DFT results

metal-ferroelectric-metal stack of (001)-oriented P4mm PbTiO3 and Rh(001) electrodes at zero bias, 16 cation planes thick, ending in TiO2 below and PbO above, fcc Rh strained to fit the film, abrupt single-domain model, polarized toward the top interface
functional: r²SCAN+rVV10
remark: the same calculation in HSE06 missed its lab check
electron barrier (interface that the polarization points away from): 0.91 eV
electron barrier (interface that the polarization points toward): 0.89 eV
hole barrier (interface that the polarization points away from): 1.13 eV
hole barrier (interface that the polarization points toward): 1.15 eV

short-circuited Mo(110)/wurtzite Al0.67Sc0.33N(0001)/Mo(110) capacitor, 8 cation planes thick, ordered alloy with zigzag chains of the rarer cation, bcc Mo strained to fit the film, abrupt single-domain model, with Al in place of all the outermost cations at its top interface, polarized toward the top interface
functional: PBEsol with a finer k-mesh on r²SCAN+rVV10 geometries
remark: the same calculation in HSE06 missed its lab check
electron barrier (interface that the polarization points away from): 0.71 eV
electron barrier (interface that the polarization points toward): 1.08 eV
hole barrier (interface that the polarization points away from): 2.08 eV
hole barrier (interface that the polarization points toward): 1.71 eV

short-circuited HfN(111)/wz-Zn0.67Mg0.33O(0001)/HfN(111) heterostructure with each electrode terminated by its N plane, 8 cation planes thick, ordered alloy with zigzag chains of the rarer cation, rock-salt HfN strained to fit the film, abrupt single-domain model
functional: PBEsol on r²SCAN+rVV10 geometries
remark: the same calculation in HSE06 missed its lab check; an electrode reconstructed; a band edge is near the Fermi level in r2SCAN+rVV10, so carriers may spill into the film
electron barrier (interface that the polarization points away from): 0.45 eV
electron barrier (interface that the polarization points toward): -0.15 eV
hole barrier (interface that the polarization points away from): 1.19 eV
hole barrier (interface that the polarization points toward): 1.79 eV

a shorted capacitor of polar (Pca21) Hf0.5Zr0.5O2 (001) between RuAl(110) electrodes, 8 cation planes thick, ordered alloy, CsCl-type RuAl strained to fit the film, abrupt single-domain model, polarization counted from cubic fluorite, with 1/2 O added for each outermost cation at its top interface, polarized toward the top interface
functional: HSE06 band edges on the r²SCAN+rVV10 line-up
remark: this method missed its lab check
electron barrier (interface that the polarization points away from): 2.03 eV
electron barrier (interface that the polarization points toward): 2.06 eV
hole barrier (interface that the polarization points away from): 3.73 eV
hole barrier (interface that the polarization points toward): 3.70 eV

P4mm KNbO3(001) slab between two LaO-terminated LaNiO3(001) electrodes held at the same potential, 17 cation planes thick, ending in NbO2, cubic perovskite LaNiO3 strained to fit the film, started as one domain, polarity named as it started
functional: r²SCAN+rVV10
remark: the same calculation in HSE06 missed its lab check; the film split into two opposed domains, so its polarization and field are only means; sensitive to the k-mesh; carriers spilled into the film in r2SCAN+rVV10, so barriers and fields reflect a pinned band edge, not the interface; rough, as the potential in the film isn't linear
electron barrier (interface that the polarization points away from): -0.34 eV
electron barrier (interface that the polarization points toward): -0.36 eV
hole barrier (interface that the polarization points away from): 2.31 eV
hole barrier (interface that the polarization points toward): 2.33 eV

short-circuited TiN(111)/wz-Al0.67Sc0.33N(0001)/TiN(111) heterostructure with each electrode terminated by its Ti plane, 8 cation planes thick, ordered alloy with zigzag chains of the rarer cation, rock-salt TiN strained to fit the film, single domain, with Mg in place of all the outermost cations at its top interface, polarized toward the top interface
functional: PBEsol on r²SCAN+rVV10 geometries
remark: the same calculation in HSE06 missed its lab check; the electrode is strained by up to 5.6%; an interface reacted
electron barrier (interface that the polarization points away from): 0.37 eV
electron barrier (interface that the polarization points toward): 0.92 eV
hole barrier (interface that the polarization points away from): 2.39 eV
hole barrier (interface that the polarization points toward): 1.84 eV

a shorted capacitor of polar (Pca21) ZrO2 (001) between N-ended ZrN(111) electrodes, 8 cation planes thick, rock-salt ZrN strained to fit the film, single domain, polarization counted from cubic fluorite
functional: PBEsol with a finer k-mesh on r²SCAN+rVV10 geometries
remark: the same calculation in HSE06 missed its lab check; the electrode is strained by up to 6.2%; an electrode reconstructed; an interface reacted
electron barrier (interface that the polarization points away from): 1.85 eV
electron barrier (interface that the polarization points toward): 1.27 eV
hole barrier (interface that the polarization points away from): 2.05 eV
hole barrier (interface that the polarization points toward): 2.63 eV

slab of Pca2_1 Hf0.5Zr0.5O2(111) in contact on both sides with the (111) surface of short-circuited iridium electrodes, 6 cation planes thick, ordered alloy, fcc Ir strained to fit the film, abrupt single-domain model, polarization counted from cubic fluorite, with 1/2 O removed for each outermost cation at its top interface, polarized toward the top interface
functional: LDA on r²SCAN+rVV10 geometries
remark: the same calculation in HSE06 missed its lab check
electron barrier (interface that the polarization points away from): 1.72 eV
electron barrier (interface that the polarization points toward): 1.63 eV
hole barrier (interface that the polarization points away from): 2.23 eV
hole barrier (interface that the polarization points toward): 2.32 eV

short-circuited Pd(001)/wurtzite AlN(0001)/Pd(001) capacitor, 8 cation planes thick, fcc Pd strained to fit the film, abrupt single-domain model
functional: LDA on r²SCAN+rVV10 geometries
remark: the same calculation in HSE06 missed its lab check
electron barrier (interface that the polarization points away from): 3.21 eV
electron barrier (interface that the polarization points toward): 2.75 eV
hole barrier (interface that the polarization points away from): 1.09 eV
hole barrier (interface that the polarization points toward): 1.55 eV

shorted metal-ferroelectric-metal structure of Pca2_1 Hf0.5Zr0.5O2(001) with Ta-terminated TaN(111) as top and bottom electrodes, 8 cation planes thick, ordered alloy, rock-salt TaN strained to fit the film, abrupt single-domain model, polarization counted from cubic fluorite, with 1/2 O removed and 1/2 N added for each outermost cation at its top interface, polarized away from the top interface
functional: TASK on r²SCAN+rVV10 geometries
remark: the same calculation in HSE06 missed its lab check; an electrode reconstructed
electron barrier (interface that the polarization points away from): 1.63 eV
electron barrier (interface that the polarization points toward): 2.21 eV
hole barrier (interface that the polarization points away from): 3.72 eV
hole barrier (interface that the polarization points toward): 3.15 eV

short-circuited Ru(0001)/HfO2(111)/Ru(0001) capacitor with a polar Pca2_1 film, 6 cation planes thick, hcp Ru strained to fit the film, abrupt single-domain model, polarization counted from cubic fluorite, with 1/2 F added for each outermost cation at its top interface, polarized toward the top interface
functional: HSE06 band edges on the r²SCAN+rVV10 line-up
remark: this method missed its lab check
electron barrier (interface that the polarization points away from): 2.61 eV
electron barrier (interface that the polarization points toward): 2.68 eV
hole barrier (interface that the polarization points away from): 3.57 eV
hole barrier (interface that the polarization points toward): 3.50 eV

short-circuited Pt(111)/wurtzite Al0.67Sc0.33N(0001)/Pt(111) capacitor, 8 cation planes thick, ordered alloy with zigzag chains of the rarer cation, fcc Pt strained to fit the film, abrupt single-domain model, with 1 N removed and 1 O added for each outermost cation at its top interface, polarized away from the top interface
functional: RPBE on r²SCAN+rVV10 geometries
remark: the same calculation in HSE06 missed its lab check
electron barrier (interface that the polarization points away from): 1.62 eV
electron barrier (interface that the polarization points toward): 1.97 eV
hole barrier (interface that the polarization points away from): 1.42 eV
hole barrier (interface that the polarization points toward): 1.07 eV

a shorted capacitor of polar (Pca21) Hf0.5Zr0.5O2 (111) between Ru(0001) electrodes, 6 cation planes thick, ordered alloy, hcp Ru strained to fit the film, abrupt single-domain model, polarization counted from cubic fluorite, with Ge in place of all the outermost cations at its top interface, polarized toward the top interface
functional: RPBE on r²SCAN+rVV10 geometries
remark: the same calculation in HSE06 missed its lab check; the film became distorted at an interface
electron barrier (interface that the polarization points away from): 1.63 eV
electron barrier (interface that the polarization points toward): 2.07 eV
hole barrier (interface that the polarization points away from): 2.49 eV
hole barrier (interface that the polarization points toward): 2.05 eV

shorted metal-ferroelectric-metal structure of Pca2_1 Hf0.5Zr0.5O2(001) with O-terminated IrO2(100) as top and bottom electrodes, 8 cation planes thick, ordered alloy, rutile IrO2 strained to fit the film, abrupt single-domain model, polarization counted from cubic fluorite, with 1 O removed for each outermost cation at its top interface, polarized away from the top interface
functional: spin-polarized r²SCAN+rVV10 on geometries relaxed without spin
remark: the same calculation in HSE06 missed its lab check; an electrode reconstructed
electron barrier (interface that the polarization points away from): 2.37 eV
electron barrier (interface that the polarization points toward): 1.49 eV
hole barrier (interface that the polarization points away from): 2.21 eV
hole barrier (interface that the polarization points toward): 3.09 eV

short-circuited asymmetric capacitor of tetragonal PbTiO3 (001) (P4mm) on SrRuO3(001) with SrO termination, topped by Ag(001), 17 cation planes thick, ending in TiO2, cubic perovskite SrRuO3 and fcc Ag strained to fit the film, abrupt single-domain model, polarized away from the top interface
functional: r²SCAN+rVV10
remark: the same calculation in HSE06 missed its lab check; the top electrode is strained by up to 5.0%; sensitive to the k-mesh; carriers spilled into the film in r2SCAN+rVV10, so barriers and fields reflect a pinned band edge, not the interface
electron barrier (interface that the polarization points away from): 0.89 eV
electron barrier (interface that the polarization points toward): -0.38 eV
hole barrier (interface that the polarization points away from): 1.09 eV
hole barrier (interface that the polarization points toward): 2.36 eV

metal-ferroelectric-metal stack of (001)-oriented P4mm BaTiO3 and Pt(001) electrodes at zero bias, 17 cation planes thick, ending in TiO2, fcc Pt strained to fit the film, abrupt single-domain model, with Al in place of all the outermost cations at its top interface, polarized toward the top interface, reached by spontaneous reversal from the opposite polarity
functional: HSE06 band edges on the r²SCAN+rVV10 line-up
remark: this method missed its lab check; carriers spilled into the film in r2SCAN+rVV10, so barriers and fields reflect a pinned band edge, not the interface
electron barrier (interface that the polarization points away from): 0.72 eV
electron barrier (interface that the polarization points toward): 0.21 eV
hole barrier (interface that the polarization points away from): 2.60 eV
hole barrier (interface that the polarization points toward): 3.11 eV